{"compound": "InCd2Pt (20-23) surface", "space_group": "#194", "method": "RPBE", "remark": "perhaps lowered by a distortion", "surface energy [J/m2]": 0.6}